According to GGA-PBE, MnRu4 (R-3m, rhombohedral) has a mean atomic volume of 13 Å³/atom.